Computed values

At the r2SCAN level, CuAl3P2Se2 (P-4m2) shows an effective mass of electrons of 0.46 mₑ.
According to r2SCAN, Pd6InSn (P4/mmm) has a R(450 nm) of 63 %, a R(550 nm) of 66 %, a R(633 nm) of 69 % and a R(650 nm) of 69 %.
According to r2SCAN, the Zr-Zn compound Zr2Zn (Cmcm) (remark: metallic, and in good metals electrons carry most of the heat) has a ratio of bulk to shear moduli (K/G) of 2.66, a P-wave velocity VP of 4.68 km s⁻¹, a speed of sound (transverse waves) of 2.34 km s⁻¹, an average sound speed v_avg of 2.63 km s⁻¹, a Debye temperature θD of 288 K and a κL,min of 0.71 W m-1 K-1.
According to r2SCAN, the Sc-Mg-Ni-Pd compound ScMgNiPd (F-43m) (remark: metallic, and in good metals electrons carry most of the heat) has an electronic thermal conductivity from the Wiedemann–Franz law at room temperature of 70 W m-1 K-1, a ratio of bulk to shear moduli (K/G) of 3.09, a P-wave velocity VP of 5.05 km s⁻¹, a speed of sound (transverse waves) of 2.40 km s⁻¹, an average sound speed v_avg of 2.70 km s⁻¹, a Debye temperature θD of 320 K and a κL,min of 0.87 W m-1 K-1.
According to r2SCAN, the Pt-Zn-Al compound Pt9ZnAl2 (P4/mmm) has a real part of the dielectric constant at a wavelength of 633 nm of 10 and an ε2 at 633 nm of 31.
According to r2SCAN shifted to the HSE06 gap, CsK2Ho(PO4)2 (P-3m1) has a static refractive index n(0) of 1.63, an electronic contribution to the dielectric constant of 2.66, a real part of the complex refractive index at 589 nm of 1.65, an optical birefringence (λ → ∞) of 0.001, a birefringence at 589 nm of 0.001 and an Abbe's number of 68.
At the r2SCAN level, BiAuOSe (P21) shows an elastic modulus c44 of 3.0 GPa, an elastic modulus c55 of 6.2 GPa, an elastic modulus c66 of 27.7 GPa, an elastic modulus c15 of 5.3 GPa, an elastic modulus c25 of 1.5 GPa and an elastic modulus c35 of 10.6 GPa.
According to r2SCAN, BiSiF7 (P21) has a mean atoms-in-molecules (AIM) basin volume for Bi of 16.1 Å3, a mean atoms-in-molecules (AIM) basin volume for Si of 2.3 Å3 and a mean atoms-in-molecules (AIM) basin volume for F of 13.8 Å3.
At the r2SCAN level, RbV5S8 (rubidium vanadium sulfide) (Cm) shows a Curie point Tc of 259 K, a molecular-field ordering temperature of 564 K, a Curie–Weiss temperature of 356 K, an energy span of the magnon dispersion of 290 meV, a stiffness constant D in the magnon dispersion E = Dq² of 762 meV Å² and an exchange stiffness constant of 2.3 pJ/m.
At the r2SCAN+U+rVV10 level, CeVI6 (cerium vanadium iodide) (P-31m) shows a magnetization M of 0.38 μ_B/atom.
At the r2SCAN level, the Ca-Rh-Ga-Sn compound CaRh2GaSn (P4/nmm) shows a n(Sn 5s) per atom summed over filled states of 1.4, a normalized first moment of the occupied Sn 5s projected density of states about EF of -7.99 eV, a n(Sn 5p) per atom summed over filled states of 2.7 and a normalized first moment of the occupied Sn 5p projected density of states about EF of -3.52 eV.
According to r2SCAN+rVV10, C20H20Cl2N4PtS4 (P-1) has an average net Bader charge per N atom of -1.35 e, an average net Bader charge per H atom of 0.19 e, an average net Bader charge per Pt atom of 0.27 e, an average net Bader charge per C atom of 0.14 e, an average net Bader charge per S atom of 0.02 e and an average net Bader charge per Cl atom of -0.76 e.
According to r2SCAN, YZrAu2 (Amm2) has an unscreened plasma energy of the conduction electrons of 3.28 eV, a minimum Drude plasma frequency over polarization directions of 2.09 eV, an energy of the lowest plasmon mode of 13.23 eV, a negative of the ratio of the real to the imaginary part of the permittivity at 633 nm of 0.18, a fraction of incident sunlight absorbed by an opaque specimen of 43 % and a visible transmittance T_vis at a film thickness of 10 nm of 30 %.
According to r2SCAN + spin-orbit coupling, RaThP2 (R-3m) has a valence-band split-off energy of 0.16 eV, a SOC-induced valence-band spin splitting of 0.00 meV, a spin-splitting parameter α of the valence band of 0.00 eV Å, a CB spin splitting of 0.00 meV and a spin-splitting parameter α of the conduction band of 0.00 eV Å.
According to r2SCAN+rVV10, C24H28Nd2O26 (P-1) has a DOS effective mass md* of the conduction band of 14 mₑ, a CB effective density of states at room temperature of 1.3e+21 cm^-3, an energy separation to the next conduction band of 0.08 eV, a hole mass of 14 mₑ, an intralayer hole effective mass of 18 mₑ and a hole DOS mass mdh of 7.9 mₑ.
According to HSE06, CsCaCuBr4 (cesium calcium copper bromide) (P21/m) has a calculated band gap of 4.12 eV.
At the r2SCAN level, AgCu2PSe4 (I-42m) shows a n(Ag 4d) per atom summed over filled states of 9.9, a mean energy of the filled silver 4d states measured from the valence band edge of -3.85 eV, a n(Cu 3d) per atom summed over filled states of 9.8, a mean energy of the filled copper 3d states measured from the valence band edge of -2.07 eV, a n(P 3p) per atom summed over filled states of 3.0 and a n(Se 4p) per atom summed over filled states of 4.6.
According to r2SCAN, HfZrB4 (P6/mmm) has a density of electronic states at εF of 0.090 per eV per atom.
At the r2SCAN level, CuSO4·H2O (P-1) shows a spacing between the uppermost valence band and the next one of like spin of 0.11 eV.
At the r2SCAN level, the Pt-Zn-Ga compound Pt9ZnGa2 (P4/mmm) shows a density of electronic states at εF of 0.74 per eV per atom.
According to r2SCAN, the Hf-Ir-Pd-Ga compound HfIrPdGa (F-43m) has a density of states at the Fermi level with spin-orbit coupling of 0.50 per eV per atom.
At the r2SCAN level, the Ag-Al compound AgAl5 (P4/mmm) shows a n(Ag 4d) per atom summed over filled states of 9.7, a normalized first moment of the occupied Ag 4d projected density of states about EF of -5.96 eV, a n(Al 3p) per atom summed over filled states of 2.1 and a normalized first moment of the occupied Al 3p projected density of states about EF of -4.44 eV.
According to r2SCAN, CuPdS2 (copper palladium sulfide) (Pmna) has a R(450 nm) of 36 %, a R(550 nm) of 38 %, a R(633 nm) of 37 % and a R(650 nm) of 37 %.
At the r2SCAN level, Cu4ZnS4 (I-42m) shows a dip position in the reflection spectrum of 650 nm and a R at the reflectance dip of 1 %.